Computed values

According to r2SCAN, a Zn atom (bonded to 3 O; 3.98 Å from the defect) at an O vacancy (charge +2; the missing O was bonded to 1 In, 1 Ga and 1 Zn; nearest metals In at 2.3 Å, Zn at 2.4 Å, Ga at 2.7 Å, Zn at 2.9 Å and Zn at 3.5 Å) in amorphous InGaZnO4 of low density (4.75 g/cm³) (remark: not checked against measurements; a learned potential made the glass; includes a lasting rearrangement of the glass; without the cell's charged background, about 0.2 eV higher per unit of positive charge; with the core hole its sign may differ) has a ΔE_B(Zn 1s, initial state) with respect to the pristine-film Zn average of 0.31 eV and an initial-state contribution to the Zn 1s binding energy shift, referenced to the same atom with no defect present of 0.08 eV.